Simulation summary

Calculations on TiCu4Zn3 intermetallic in #123 with r2SCAN meta-GGA yield a V_zz(Ti) of -1.21 ×10²¹ V/m², an asymmetry parameter η of the Ti EFG tensor of 0.00, an absolute value of eQV_zz/h at the titanium nucleus of 7.22 MHz, a maximum titanium nuclear quadrupole resonance (NQR) frequency of 1.55 MHz, a V_zz(Cu) of 0.43 ×10²¹ V/m² and an asymmetry parameter η of the Cu EFG tensor of 0.34.

With r2SCAN meta-GGA, we obtain for Sc4Ni2InGe4 (scandium nickel indium germanide) in #12 a V_zz(Ni) of -1.11 ×10²¹ V/m², an asymmetry parameter η of the Ni EFG tensor of 0.21, an absolute value of eQV_zz/h at the nickel nucleus of 4.34 MHz, a maximum nickel nuclear quadrupole resonance (NQR) frequency of 2.19 MHz, a V_zz(In) of -4.40 ×10²¹ V/m² and an asymmetry parameter η of the In EFG tensor of 0.97.

Calculations on Pt3Ga5Ge in C2/c with r2SCAN meta-GGA yield a V_zz(Ge) of -1.20 ×10²¹ V/m², an asymmetry parameter η of the Ge EFG tensor of 0.72, an absolute value of eQV_zz/h at the germanium nucleus of 5.70 MHz and a maximum germanium nuclear quadrupole resonance (NQR) frequency of 0.909 MHz.

Calculations on Hf2ZrNi4As4 in Pm with r2SCAN meta-GGA yield a V_zz(Zr) of -3.55 ×10²¹ V/m², an asymmetry parameter η of the Zr EFG tensor of 0.20, an absolute value of eQV_zz/h at the zirconium nucleus of 15.1 MHz and a maximum zirconium nuclear quadrupole resonance (NQR) frequency of 4.49 MHz.

Calculations on CaY3Mg8 intermetallic in #156 with r2SCAN meta-GGA yield a V_zz(Ca) of 0.02 ×10²¹ V/m².

Calculations on Ta3AsTe3 in P63/m with r2SCAN meta-GGA yield a V_zz(Ta) of -5.38 ×10²¹ V/m², an asymmetry parameter η of the Ta EFG tensor of 0.48, an absolute value of eQV_zz/h at the tantalum nucleus of 413 MHz, a maximum tantalum nuclear quadrupole resonance (NQR) frequency of 86.3 MHz, a V_zz(As) of 0.56 ×10²¹ V/m² and an asymmetry parameter η of the As EFG tensor of 0.00.

Calculations on Cs6H2ClF3 in C2/m with r²SCAN+rVV10 yield a V_zz(H) of 0.02 ×10²¹ V/m², an asymmetry parameter η of the H EFG tensor of 0.36, an absolute value of eQV_zz/h at the hydrogen nucleus of 0.0014 MHz, a maximum hydrogen nuclear quadrupole resonance (NQR) frequency of 0.0012 MHz, a V_zz(Cl) of 0.28 ×10²¹ V/m² and an asymmetry parameter η of the Cl EFG tensor of 0.98.

Calculations on Mg2Au3In intermetallic in #123 with r2SCAN meta-GGA yield a V_zz(Mg) of 0.27 ×10²¹ V/m², an asymmetry parameter η of the Mg EFG tensor of 0.00, an absolute value of eQV_zz/h at the magnesium nucleus of 1.28 MHz, a maximum magnesium nuclear quadrupole resonance (NQR) frequency of 0.384 MHz, a V_zz(In) of -4.71 ×10²¹ V/m² and an asymmetry parameter η of the In EFG tensor of 0.00.

With r2SCAN meta-GGA, we obtain for AgCuAl2O4 (silver copper aluminum oxide) in #187 a V_zz(Al) of 1.04 ×10²¹ V/m², an asymmetry parameter η of the Al EFG tensor of 0.00, an absolute value of eQV_zz/h at the aluminum nucleus of 3.70 MHz and a maximum aluminum nuclear quadrupole resonance (NQR) frequency of 1.11 MHz.

With r²SCAN+rVV10, we obtain for BaSnSb (barium tin antimonide) in #187 a V_zz(Sb) of -22.6 ×10²¹ V/m², an asymmetry parameter η of the Sb EFG tensor of 0.00, an absolute value of eQV_zz/h at the antimony nucleus of 297 MHz and a maximum antimony nuclear quadrupole resonance (NQR) frequency of 89.0 MHz.

Calculations on Ti2AsSe6 in #12 with r²SCAN+rVV10 yield a V_zz(Ti) of -1.70 ×10²¹ V/m², an asymmetry parameter η of the Ti EFG tensor of 0.57, an absolute value of eQV_zz/h at the titanium nucleus of 10.2 MHz, a maximum titanium nuclear quadrupole resonance (NQR) frequency of 2.11 MHz, a V_zz(As) of 4.20 ×10²¹ V/m² and an asymmetry parameter η of the As EFG tensor of 0.30.

With r2SCAN meta-GGA, we obtain for LaMgB12 in P4/mmm a V_zz(La) of 0.89 ×10²¹ V/m², an asymmetry parameter η of the La EFG tensor of 0.00, an absolute value of eQV_zz/h at the lanthanum nucleus of 4.43 MHz, a maximum lanthanum nuclear quadrupole resonance (NQR) frequency of 0.949 MHz and a V_zz(Mg) of 0.01 ×10²¹ V/m².

With r2SCAN meta-GGA, we obtain for NbFe4Al3 intermetallic in #123 a V_zz(Nb) of -0.27 ×10²¹ V/m², an asymmetry parameter η of the Nb EFG tensor of 0.00, an absolute value of eQV_zz/h at the niobium nucleus of 2.08 MHz, a maximum niobium nuclear quadrupole resonance (NQR) frequency of 0.346 MHz, a V_zz(Fe) of -2.15 ×10²¹ V/m² and an asymmetry parameter η of the Fe EFG tensor of 0.74.

Calculations on ordered CaIn0.75Ga0.25 in #123 with r2SCAN meta-GGA yield a V_zz(Ga) of 1.19 ×10²¹ V/m², an asymmetry parameter η of the Ga EFG tensor of 0.00, an absolute value of eQV_zz/h at the gallium nucleus of 4.90 MHz and a maximum gallium nuclear quadrupole resonance (NQR) frequency of 2.45 MHz.

Calculations on alpha-FeF3 with r²SCAN+U yield a V_zz(Fe) of -0.31 ×10²¹ V/m², an asymmetry parameter η of the Fe EFG tensor of 0.00, a V_zz(F) of 11.6 ×10²¹ V/m² and an asymmetry parameter η of the F EFG tensor of 0.16.

Calculations on ordered Mg0.25Zn0.75F2 in #8 with r2SCAN meta-GGA yield a V_zz(Mg) of 0.43 ×10²¹ V/m², an asymmetry parameter η of the Mg EFG tensor of 0.79, an absolute value of eQV_zz/h at the magnesium nucleus of 2.08 MHz and a maximum magnesium nuclear quadrupole resonance (NQR) frequency of 0.570 MHz.

Calculations on Y8SiTe3S3 in R-3m with r²SCAN+rVV10 yield a V_zz(Si) of 0.20 ×10²¹ V/m², an asymmetry parameter η of the Si EFG tensor of 0.00, a V_zz(Te) of -6.51 ×10²¹ V/m², an asymmetry parameter η of the Te EFG tensor of 0.74, a V_zz(S) of -0.75 ×10²¹ V/m² and an asymmetry parameter η of the S EFG tensor of 0.95.

Calculations on Ba3NbAs4 (barium niobium arsenide) in #62 with r²SCAN+rVV10 yield a V_zz(Nb) of 5.13 ×10²¹ V/m², an asymmetry parameter η of the Nb EFG tensor of 0.33, an absolute value of eQV_zz/h at the niobium nucleus of 39.7 MHz and a maximum niobium nuclear quadrupole resonance (NQR) frequency of 6.56 MHz.

With r2SCAN meta-GGA, we obtain for Ba2Zn2O2TeSe in #156 a V_zz(Te) of -9.54 ×10²¹ V/m², an asymmetry parameter η of the Te EFG tensor of 0.00, a V_zz(Se) of -15.9 ×10²¹ V/m² and an asymmetry parameter η of the Se EFG tensor of 0.00.

With r2SCAN meta-GGA, we obtain for Pd4Ag3Bi in I4/mmm a V_zz(Pd) of 4.33 ×10²¹ V/m², an asymmetry parameter η of the Pd EFG tensor of 0.59, an absolute value of eQV_zz/h at the palladium nucleus of 69.1 MHz, a maximum palladium nuclear quadrupole resonance (NQR) frequency of 19.6 MHz, a V_zz(Bi) of 10.9 ×10²¹ V/m² and an asymmetry parameter η of the Bi EFG tensor of 0.00.

With r2SCAN meta-GGA, we obtain for LaYPdAu intermetallic in #38 a V_zz(Pd) of -11.1 ×10²¹ V/m², an asymmetry parameter η of the Pd EFG tensor of 0.84, an absolute value of eQV_zz/h at the palladium nucleus of 177 MHz and a maximum palladium nuclear quadrupole resonance (NQR) frequency of 48.2 MHz.

Calculations on Ba2La2Sb2O in #139 with r²SCAN+rVV10 yield a V_zz(Ba) of 2.69 ×10²¹ V/m², an asymmetry parameter η of the Ba EFG tensor of 0.00, an absolute value of eQV_zz/h at the barium nucleus of 15.4 MHz, a maximum barium nuclear quadrupole resonance (NQR) frequency of 7.68 MHz, a V_zz(La) of -16.6 ×10²¹ V/m² and an asymmetry parameter η of the La EFG tensor of 0.18.

With r2SCAN meta-GGA, we obtain for La2AgSn2 intermetallic in #12 a V_zz(Ag) of 3.68 ×10²¹ V/m² and an asymmetry parameter η of the Ag EFG tensor of 0.65.

Calculations on Co3TiO8 (cobalt titanium oxide) in #186 with r²SCAN+U yield a V_zz(Co) of -19.7 ×10²¹ V/m², an asymmetry parameter η of the Co EFG tensor of 0.01, an absolute value of eQV_zz/h at the cobalt nucleus of 200 MHz, a maximum cobalt nuclear quadrupole resonance (NQR) frequency of 42.8 MHz, a V_zz(Ti) of -2.29 ×10²¹ V/m² and an asymmetry parameter η of the Ti EFG tensor of 0.08.